First-principles data

Q: What does the study of adsorption in HSE06+D4 (starting from r2SCAN+rVV10's structures) give for a (001)-oriented surface of KMgP in P4/nmm, tetragonal?
A: The HSE06-D4 adsorption energy of CO is -0.25 eV.

Task: estimate the r2SCAN+rVV10 result for KSrTa₂O₆ in P4/mmm, tetragonal.
Answer: Wulff shape elongation 1.08, flatness of the equilibrium crystal shape 1, percentage area of the main crystallographic form in the equilibrium habit 45 %, ⟨γ⟩_Wulff 1.516 J/m^2, nanoparticle formation energy (size 5 nm) -2.976 eV/atom and equilibrium morphology sphericity 0.92

Task: estimate the r²SCAN result for a (100)-oriented surface of Sc₃CuN in Imma, orthorhombic.
Answer: electron work function 2.81 eV

Q: What does a hydrogen-like model (on r2SCAN+rVV10's band mass) give for interstitial Ga in Bi4Te3Se3 in R3m (remark: a hydrogen-like estimate)?
A: The donor ionization energy is 0.00 eV.

Task: estimate the r²SCAN result for SrCd₄Sn₂ in Cmmm, orthorhombic.
Answer: cell volume per atom 26.3 A^3/atom

Task: estimate the r²SCAN result for A15 Zr₃Sn in Pm-3n, cubic.
Answer: mass per unit volume 7.28 g/cm^3, formation energy ΔE_cp relative to the most competing phases 24 meV atom⁻¹, cohesive energy 5.48 eV/atom and DOS at the Fermi level 1.00 per eV per atom

Q: What does r2SCAN+rVV10 give for Sc₆Ru₇Ga₁₆ in Fm-3m, cubic?
A: The cell volume per atom is 16.0 A^3/atom.

Q: What does r2SCAN+rVV10 give for Na₂₄Er₇SbBr₄₈ in P-1, triclinic?
A: The bulk modulus B_0 is 22 GPa.